{"compound": "baddeleyite-type hafnia", "system": "Ag(i), overall spin moment 0 μB when the defect charge is +3, 1 μB when it is +2", "method": "DFT-r2SCAN", "mass-weighted displacement ΔQ between charge states +3 and +2 [amu^½ Å]": 2.02, "maximum atomic displacement between charge states +3 and +2 [angstrom]": 0.12}
{"compound": "silicon-I", "system": "Re(i), overall spin moment 0 μB when the defect charge is +1, 1 μB when it is 0", "method": "DFT-r2SCAN", "mass-weighted displacement ΔQ between charge states +1 and 0 [amu^½ Å]": 0.45, "maximum atomic displacement between charge states +1 and 0 [angstrom]": 0.03}
{"compound": "β-silicon nitride", "system": "Si(i), overall spin moment 0 μB when the defect charge is +2, 1 μB when it is +1", "method": "DFT-HSE06", "mass-weighted displacement ΔQ between charge states +2 and +1 [amu^½ Å]": 2.43, "maximum atomic displacement between charge states +2 and +1 [angstrom]": 0.37}
{"compound": "alpha-quartz silica", "space_group": "P3_221", "system": "Sc(Si), net spin moment: 2 μB for charge +1, 1 μB for charge 0, metastable defect configuration for charge +1", "method": "HISS", "remark": "the same atoms are lower as another defect", "mass-weighted displacement ΔQ between charge states +1 and 0 [amu^½ Å]": 1.92, "maximum atomic displacement between charge states +1 and 0 [angstrom]": 0.18}
{"compound": "4H-silicon carbide", "space_group": "P6_3mc", "system": "(Cl(C) + V(C)) complex, on two quasi-cubic C lattice sites, total spin moment 0 μB in the +3 charge state and 1 μB in the +2 charge state, a metastable rather than ground state in the +3 charge state", "method": "DFT-r2SCAN", "mass-weighted displacement ΔQ between charge states +3 and +2 [amu^½ Å]": 1.81, "maximum atomic displacement between charge states +3 and +2 [angstrom]": 0.26}